When an In atom (with a share of the trapped electrons; neighbours O at 2.22, 2.28, 2.29 and 2.44 Å; nearest metal Zn at 2.57 Å; 2.66 Å from the defect) at interstitial H (charge -1; as a hydroxyl; nearest metals Ga at 2.4 Å, In at 2.4 Å, Zn at 2.4 Å, In at 2.7 Å and Ga at 3.4 Å) in a-InGaZnO$_{4}$ (cooling rate 3 K/ps) is calculated with r2SCAN ΔSCF (remark: not checked against measurements; a learned potential made the glass; metals trap two of the electrons, and in HSE06 such forms are almost never as stable as charge +1; includes a lasting rearrangement of the glass; without the cell's charged background, about 0.2 eV higher per unit of positive charge), the In 3d BE shift vs. mean In BE of the defect-free film is -0.14 eV.